First-principles data

## Ag4Au4Bi (I4/mmm)
r²SCAN results
spectral reflectance R(λ) at 450 nm: 64 %
spectral reflectance R(λ) at 550 nm: 71 %
spectral reflectance R(λ) at 633 nm: 74 %
spectral reflectance R(λ) at 650 nm: 74 %

## BiSnGa2 (P21/m, no. 11)
r2SCAN+rVV10 results
spectral reflectance R(λ) at 450 nm: 79 %
spectral reflectance R(λ) at 550 nm: 84 %
spectral reflectance R(λ) at 633 nm: 87 %
spectral reflectance R(λ) at 650 nm: 87 %